First-principles data

transition-state theory on r²SCAN+rVV10 gives the etch step (*O)SiF3 + MeOH(g) → *OH + SiF3(OCH3)(g) (MeOH breaking the last Si-O back bond; once the site has reacted with 2 HF) on amorphous SiO₂ with a surface OH density of 4.1 nm⁻² (at the silicon atom originally bound to fluorine at 1.56, 1.57 and 1.57 Å and to oxygen at 1.60 Å, with the 1.60 Å bond being cleaved, 1.45 nm² slab model) (remark: this method missed its lab check on barriers; one patch of a glass that a learned potential made; one site of one small amorphous model; the surface is metastable, as it has a lower form) a log10 of the rate of crossing the barrier in s⁻¹ (from the gas at 1 Torr, per free site, 25 °C) of -5.8, a log10 of the rate of crossing the barrier in s⁻¹ (from the gas at 1 Torr, per free site, 250 °C) of -2.9, a log10 of the rate of crossing the barrier in s⁻¹ (from the gas at 1 Torr, per free site, 600 °C) of -1.2, a log10 of the rate constant of crossing the barrier in s⁻¹ (from the adsorbed state, 25 °C) of -4.9, a log10 of the rate constant of crossing the barrier in s⁻¹ (from the adsorbed state, 250 °C) of 3.1 and a log10 of the rate constant of crossing the barrier in s⁻¹ (from the adsorbed state, 600 °C) of 7.3.
transition-state theory on rev-vdW-DF2//r²SCAN+rVV10 predicts that the etch step CH3Cl(g) → CH3 (on 1 Si) + Cl (on 1 Si) (CH3Cl breaking its C-Cl bond) on adsorbate-free CoSi₂(111) slab with a Si–Co–Si surface trilayer (simulation cell with a 1.10 nm² cross-section parallel to the surface) (remark: not checked against measurements; a structure isn't fully relaxed; its electronic state is in doubt) has a log10 of the rate of crossing the barrier in s⁻¹ (from the gas at 1 Torr, per free site, 25 °C) of -9.4, a log10 of the rate of crossing the barrier in s⁻¹ (from the gas at 1 Torr, per free site, 250 °C) of -4.5, a log10 of the rate of crossing the barrier in s⁻¹ (from the gas at 1 Torr, per free site, 600 °C) of -1.6, a log10 of the rate constant of crossing the barrier in s⁻¹ (from the adsorbed state, 25 °C) of -2.5 and a log10 of the rate constant of crossing the barrier in s⁻¹ (from the adsorbed state, 250 °C) of 3.7.
transition-state theory on rev-vdW-DF2//r²SCAN+rVV10 predicts that the reaction C2H2(g) → C2H2* (addition to dangling bonds; one C atom bonds to the bare site) at a bare C atom at a step's edge on 4H-SiC(0001) with bilayer-height steps and H termination away from the reaction site (co-adsorbed H on an adjacent C, slab supercell with 2.62 nm² surface area per side) (remark: r2SCAN+rVV10 missed its lab check on barriers) has a log10 of the rate of crossing the barrier in s⁻¹ (from the gas at 1 Torr, per free site, 1100 °C) of 3.0, a log10 of the rate of crossing the barrier in s⁻¹ (from the gas at 1 Torr, per free site, 1350 °C) of 3.1 and a log10 of the rate of crossing the barrier in s⁻¹ (from the gas at 1 Torr, per free site, 1600 °C) of 3.2.
transition-state theory on r²SCAN+rVV10 gives the reaction AsH3(g) → AsH2* + H* (dissociative adsorption) at the two atoms of one dimer (bare Ge and bare Ge) on 2×1 reconstruction of the clean Si(001) surface (cell cross-section 2.36 nm² parallel to the surface) (remark: this method missed its lab check on barriers) a log10 of the rate of crossing the barrier in s⁻¹ (from the gas at 1 Torr, per free site, 400 °C) of 3.4, a log10 of the rate of crossing the barrier in s⁻¹ (from the gas at 1 Torr, per free site, 600 °C) of 3.2, a log10 of the rate of crossing the barrier in s⁻¹ (from the gas at 1 Torr, per free site, 800 °C) of 3.1 and a log10 of the rate of crossing the barrier in s⁻¹ (from the gas at 1 Torr, per free site, 1000 °C) of 3.1.
transition-state theory on HSE06-D3(BJ)//r²SCAN+rVV10 with a ωB97M-V cluster correction predicts that the etch step (*Ge)3GeH + H2(g) → (*Ge)2GeH2 + *GeH (H2 breaking the Ge-Ge back bond) on Ge(111) with a monolayer of H (one on each outermost Ge atom) (computational cell spanning 1.25 nm² in the surface plane) (remark: r2SCAN+rVV10 missed its lab check on barriers) has a log10 of the rate of crossing the barrier in s⁻¹ (from the gas at 1 Torr, per free site, 25 °C) of -44.6, a log10 of the rate of crossing the barrier in s⁻¹ (from the gas at 1 Torr, per free site, 250 °C) of -23.4 and a log10 of the rate of crossing the barrier in s⁻¹ (from the gas at 1 Torr, per free site, 600 °C) of -12.2.
transition-state theory on RPBE//r²SCAN+rVV10 predicts that the etch step (*Si)2(*SiH)SiF + HF(g) → (*Si)(*SiH)SiF2 + *SiH (HF breaking the Si-Si back bond) on H-terminated Si(100)-(2×1), one H per dimer atom (simulation cell with a 1.18 nm² cross-section parallel to the surface) (remark: r2SCAN+rVV10 missed its lab check on barriers) has a log10 of the rate of crossing the barrier in s⁻¹ (from the gas at 1 Torr, per free site, 25 °C) of -21.3, a log10 of the rate of crossing the barrier in s⁻¹ (from the gas at 1 Torr, per free site, 250 °C) of -10.9 and a log10 of the rate of crossing the barrier in s⁻¹ (from the gas at 1 Torr, per free site, 600 °C) of -5.2.
transition-state theory on ωB97M-V//r²SCAN+rVV10 with a CCSD(T) cluster correction predicts that the etch step (*N)SiF3 + H2O(g) → *NH + SiF3(OH)(g) (H2O breaking the last Si-N back bond; once the site has reacted with 2 HF; the site also has a dative bond) on β-Si3N4(0001) with 6.0 NH2 and 6.0 NH per nm² (1.50 nm² cell) (remark: r2SCAN+rVV10 missed its lab check on barriers; the reference surface relaxed to a lower form) has a log10 of the rate of crossing the barrier in s⁻¹ (from the gas at 1 Torr, per free site, 25 °C) of -11.0, a log10 of the rate of crossing the barrier in s⁻¹ (from the gas at 1 Torr, per free site, 250 °C) of -5.7, a log10 of the rate of crossing the barrier in s⁻¹ (from the gas at 1 Torr, per free site, 600 °C) of -2.8, a log10 of the rate constant of crossing the barrier in s⁻¹ (from the adsorbed state, 25 °C) of -8.1, a log10 of the rate constant of crossing the barrier in s⁻¹ (from the adsorbed state, 250 °C) of 0.4 and a log10 of the rate constant of crossing the barrier in s⁻¹ (from the adsorbed state, 600 °C) of 4.8.
transition-state theory on r²SCAN+rVV10 gives the ligand transfer F* + SiCl4 → Cl* + SiFCl3, which hands Cl to the added Hf atom (originally bonded to 6 F) on HfF₄(100) with a single HfF₄ unit added (simulation cell with a 1.52 nm² cross-section parallel to the surface) (remark: this method missed its lab check on barriers) a log10 of the rate of crossing the barrier in s⁻¹ (from the gas at 1 Torr, per free site, 150 °C) of -1.6, a log10 of the rate of crossing the barrier in s⁻¹ (from the gas at 1 Torr, per free site, 250 °C) of -1.3, a log10 of the rate of crossing the barrier in s⁻¹ (from the gas at 1 Torr, per free site, 350 °C) of -1.0, a log10 of the rate constant of crossing the barrier in s⁻¹ (from the adsorbed state, 150 °C) of 3.3, a log10 of the rate constant of crossing the barrier in s⁻¹ (from the adsorbed state, 250 °C) of 4.9 and a log10 of the rate constant of crossing the barrier in s⁻¹ (from the adsorbed state, 350 °C) of 5.9.
transition-state theory on RPBE//r²SCAN+rVV10 predicts that the ligand transfer F* + AlCl(CH3)2 → CH3* + AlFCl(CH3), which hands CH3 to a top Zr atom (originally bonded to 5 F and 3 O) on fluorinated monoclinic ZrO₂(1̄11) surface at a F coverage of 18.0 nm⁻² (simulation cell with a 1.33 nm² cross-section parallel to the surface) (remark: r2SCAN+rVV10 missed its lab check on barriers; a higher saddle may lie on the way; a lower path may exist; the barrier may be largely the molecule's release from another site; the products lie above the transition state; the starting site has a lower form; the surface is metastable, as it has a lower form) has a log10 of the rate of crossing the barrier in s⁻¹ (from the gas at 1 Torr, per free site, 250 °C) of -13.3 and a log10 of the rate of crossing the barrier in s⁻¹ (from the gas at 1 Torr, per free site, 350 °C) of -11.3.
transition-state theory on rev-vdW-DF2//r²SCAN+rVV10 gives the reaction N-AlMe(OiPr)* + NH2 → N-Al(OiPr)(CH2)* + NH3 (hydrogen abstraction by a radical; following N-H* + AlMe2(OiPr) → N-AlMe(OiPr)* + CH4; the grafted Al is bonded to one N and one NH2 of the surface) on AlN(101̄0) terminated by Al–NH₂ and N–H groups (one per surface Al and N, respectively) (calculated in a cell of 0.93 square nanometers) (remark: not checked against measurements) a log10 of the rate of crossing the barrier in s⁻¹ (from the gas at 1 Torr, per free site, 400 °C) of 4.9.
transition-state theory on RPBE//r²SCAN+rVV10 predicts that the reaction O-MoCl4* + H2O → O-MoCl3(OH)* + HCl (co-reactant's ligand exchange; following O-H* + MoCl5 → O-MoCl4* + HCl; the grafted Mo is bonded to one O of the surface) on (0001)-oriented α-Al₂O₃ with a hydroxylated surface, 15.3 bridge-bonded OH per nm² (cell cross-section 1.37 nm² parallel to the surface) (remark: r2SCAN+rVV10 missed its lab check on barriers; the products lie above the transition state) has a log10 of the rate of crossing the barrier in s⁻¹ (from the gas at 1 Torr, per free site, 100 °C) of -3.3, a log10 of the rate of crossing the barrier in s⁻¹ (from the gas at 1 Torr, per free site, 200 °C) of -2.2, a log10 of the rate of crossing the barrier in s⁻¹ (from the gas at 1 Torr, per free site, 300 °C) of -1.5, a log10 of the rate of crossing the barrier in s⁻¹ (from the gas at 1 Torr, per free site, 400 °C) of -1.0, a log10 of the rate constant of crossing the barrier in s⁻¹ (from the adsorbed state, 100 °C) of 4.1 and a log10 of the rate constant of crossing the barrier in s⁻¹ (from the adsorbed state, 200 °C) of 5.8.
transition-state theory on HSE06-D3(BJ)//r²SCAN+rVV10 gives the reaction N2H4(g) → NH2* + NH2* (dissociative adsorption; NH2 goes to the Ga rest atom and NH2 to the Ga adatom) at an adatom and the nearest rest atom (bare Ga and bare Ga) on clean GaN(0001)-(2×2) surface with Ga adatoms (cell cross-section 1.05 nm² parallel to the surface) (remark: r2SCAN+rVV10 missed its lab check on barriers) a log10 of the rate of crossing the barrier in s⁻¹ (from the gas at 1 Torr, per free site, 700 °C) of 3.8, a log10 of the rate of crossing the barrier in s⁻¹ (from the gas at 1 Torr, per free site, 900 °C) of 3.6, a log10 of the rate of crossing the barrier in s⁻¹ (from the gas at 1 Torr, per free site, 1100 °C) of 3.4, a log10 of the rate constant of crossing the barrier in s⁻¹ (from the adsorbed state, 700 °C) of 6.0, a log10 of the rate constant of crossing the barrier in s⁻¹ (from the adsorbed state, 900 °C) of 7.3 and a log10 of the rate constant of crossing the barrier in s⁻¹ (from the adsorbed state, 1100 °C) of 8.3.
transition-state theory on RPBE//r²SCAN+rVV10 gives the ligand transfer F* + SiCl4 → Cl* + SiFCl3, which hands Cl to a top Zn atom (originally bonded to 4 F and 1 O) on fluorinated wurtzite ZnO (101̄0) surface with an F coverage of 11.9 nm⁻² (simulation cell with a 1.34 nm² cross-section parallel to the surface) (remark: r2SCAN+rVV10 missed its lab check on barriers; the surface is metastable, as it has a lower form) a log10 of the rate of crossing the barrier in s⁻¹ (from the gas at 1 Torr, per free site, 150 °C) of -14.7, a log10 of the rate of crossing the barrier in s⁻¹ (from the gas at 1 Torr, per free site, 250 °C) of -11.7 and a log10 of the rate of crossing the barrier in s⁻¹ (from the gas at 1 Torr, per free site, 350 °C) of -9.6.